## O vacancy near the amorphous HfO2/amorphous In3GaZn2O8 interface, d = 4.4 Å from interface 1 into a-HfO2, local coordination 3 × Hf
HSE06 results
remark: one site in one model; one charge is only metastable; the defect moves or rebonds away from this site; not converged with the cell's size; a lower structure may be missing; this method missed its lab check; includes rebonding
unrelaxed trap level (+1 → +2, initial-state geometry) above the valence band top of amorphous In3GaZn2O8: 1.39 eV
ΔQ (+2/+1): 17.0 amu^½ Å

## H_i near the a-Al2O3/a-In3GaZn2O8 interface, d = 0.5 Å from interface 2 into a-Al2O3, bonding: 1 O (q = +1), 1 In + 1 Zn (q = -1)
HSE06 results
remark: one site in one model; a metastable level; this method missed its lab check; includes rebonding
unrelaxed trap level (-1 → 0, initial-state geometry) above the valence band top of amorphous In3GaZn2O8: 0.05 eV
reorganization energy in the final charge state, q = -1 → 0: 1.09 eV
ΔQ (0/-1): 14.4 amu^½ Å